{"formula": "a shorted capacitor of tetragonal (P4mm) KNbO3 (001) between Ir(001) electrodes", "case": "16 cation planes thick, ending in NbO2 below and KO above, fcc Ir strained to fit the film, abrupt single-domain model, polarized toward the top interface, reached by spontaneous reversal from the opposite polarity, planes counted from the interface that the polarization points away from", "xc": "r2SCAN+rVV10", "remark": "not checked against measurements", "DOS(EF) of cation plane 1 [per eV per cation]": 0.22, "DOS(EF) of cation plane 2 [per eV per cation]": 0.0033, "DOS(EF) of cation plane 3 [per eV per cation]": 0.0052, "DOS(EF) of cation plane 4 [per eV per cation]": 8.7e-05, "DOS(EF) of cation plane 5 [per eV per cation]": 0.00044, "DOS(EF) of cation plane 6 [per eV per cation]": 4.8e-06}